At the ωB97M-V/SMD//B3LYP-D4 level, the aqueous cleavage of the B-O bond of B(OH)2-OSi(OH)3 (a cluster model of borosilicate glass) by NH2OH (by its O) (3 extra explicit H2O, [etchant] = 1 M, associative pathway) (remark: this method missed its lab check) shows a gas-phase electronic component of the free-energy barrier at 25 °C of 9.5 kJ/mol, a continuum solvation contribution to the Gibbs energy of activation at 25 °C of -25.4 kJ/mol, a ZPE correction to the activation free energy at 25 °C of 7.1 kJ/mol, a ΔH‡_thermal (25 °C, excl. ZPE) of -3.5 kJ/mol and an entropic component of the activation free energy (−TΔS, 25 °C) of 62.0 kJ/mol.

According to ωB97M-V//ωB97X-D3(BJ), the gas-phase dissociation Si(OH)3(OEt) → Si(OH)2(OEt) + OH (remark: not checked against measurements) has a bond strength (BDE, 0 K) of 5.92 eV.